Simulation summary

Ca3PtAs2 (space group Pnma) / G₀W₀@r2SCAN (with r2SCAN's spin-orbit coupling added) / computed direct bandgap Eg,dir (G0W0 with SOC) 0.51 eV / computed Eg,dir − Eg (G0W0+SOC) 0.03 eV
Al3ScN4 (space group Cm) / G₀W₀@r2SCAN / computed direct bandgap Eg,dir (G0W0 with SOC) 5.57 eV / computed Eg,dir − Eg (G0W0+SOC) 0.14 eV
SbO2 (space group C2) / G₀W₀@r2SCAN (with r2SCAN's spin-orbit coupling added) / computed direct bandgap Eg,dir (G0W0 with SOC) 2.32 eV / computed Eg,dir − Eg (G0W0+SOC) 0.56 eV
InSe (space group C2/m) / G₀W₀@r2SCAN (with r2SCAN's spin-orbit coupling added) / computed direct bandgap Eg,dir (G0W0 with SOC) 2.34 eV / computed Eg,dir − Eg (G0W0+SOC) 0.02 eV
SnZnTl2Te4 (space group I-42m) / G₀W₀@r2SCAN (with r2SCAN's spin-orbit coupling added) / computed direct bandgap Eg,dir (G0W0 with SOC) 0.98 eV / computed Eg,dir − Eg (G0W0+SOC) 0.06 eV
K2TeSe3 (space group P21/c) / G₀W₀@r2SCAN (with r2SCAN's spin-orbit coupling added) / computed direct bandgap Eg,dir (G0W0 with SOC) 3.18 eV / computed Eg,dir − Eg (G0W0+SOC) 0.07 eV
Li2SiO3 (space group C2/m) / G₀W₀@r2SCAN / computed direct bandgap Eg,dir (G0W0 with SOC) 10.91 eV / computed Eg,dir − Eg (G0W0+SOC) 0.32 eV
rock-salt PbSe / G₀W₀@r2SCAN (with r2SCAN's spin-orbit coupling added) / computed direct bandgap Eg,dir (G0W0 with SOC) 0.31 eV / computed Eg,dir − Eg (G0W0+SOC) 0.00 eV
BiPt2KFr3Sb3 (space group Pm) / G₀W₀@r2SCAN (with r2SCAN's spin-orbit coupling added) / computed direct bandgap Eg,dir (G0W0 with SOC) 1.28 eV / computed Eg,dir − Eg (G0W0+SOC) 0.24 eV
LiZnSb (space group F-43m) / G₀W₀@r2SCAN (with r2SCAN's spin-orbit coupling added) / computed direct bandgap Eg,dir (G0W0 with SOC) 1.48 eV / computed Eg,dir − Eg (G0W0+SOC) 0.46 eV
AcRhS3 (space group Pnma) / G₀W₀@r2SCAN (with r2SCAN's spin-orbit coupling added) / computed direct bandgap Eg,dir (G0W0 with SOC) 1.63 eV / computed Eg,dir − Eg (G0W0+SOC) 0.08 eV
ReSeS (space group P-1) / G₀W₀@r2SCAN (with r2SCAN's spin-orbit coupling added) / computed direct bandgap Eg,dir (G0W0 with SOC) 1.58 eV / computed Eg,dir − Eg (G0W0+SOC) 0.00 eV
Mg3Be2SiON4 (space group P3m1) / G₀W₀@r2SCAN / computed direct bandgap Eg,dir (G0W0 with SOC) 6.62 eV / computed Eg,dir − Eg (G0W0+SOC) 0.33 eV
TaZrN3 (space group Ibca) / G₀W₀@r2SCAN (with r2SCAN's spin-orbit coupling added) / computed direct bandgap Eg,dir (G0W0 with SOC) 1.98 eV / computed Eg,dir − Eg (G0W0+SOC) 0.00 eV
SbICl6 (space group C2/m) / G₀W₀@r2SCAN (with r2SCAN's spin-orbit coupling added) / computed direct bandgap Eg,dir (G0W0 with SOC) 2.85 eV / computed Eg,dir − Eg (G0W0+SOC) 0.05 eV
K3AlSb2 (space group Ibam) / G₀W₀@r2SCAN (with r2SCAN's spin-orbit coupling added) / computed direct bandgap Eg,dir (G0W0 with SOC) 1.92 eV / computed Eg,dir − Eg (G0W0+SOC) 0.06 eV
SnGeSeS (space group P21/m) / G₀W₀@r2SCAN (with r2SCAN's spin-orbit coupling added) / computed direct bandgap Eg,dir (G0W0 with SOC) 1.66 eV / computed Eg,dir − Eg (G0W0+SOC) 0.21 eV
BaSeS2 (space group P-421m) / G₀W₀@r2SCAN (with r2SCAN's spin-orbit coupling added) / computed direct bandgap Eg,dir (G0W0 with SOC) 2.70 eV / computed Eg,dir − Eg (G0W0+SOC) 0.00 eV
Tl4Sb4TeS7 (space group P1) / G₀W₀@r2SCAN (with r2SCAN's spin-orbit coupling added) / computed direct bandgap Eg,dir (G0W0 with SOC) 0.99 eV / computed Eg,dir − Eg (G0W0+SOC) 0.08 eV
GeSb2S4 (space group R-3m) / G₀W₀@r2SCAN (with r2SCAN's spin-orbit coupling added) / computed direct bandgap Eg,dir (G0W0 with SOC) 0.74 eV / computed Eg,dir − Eg (G0W0+SOC) 0.00 eV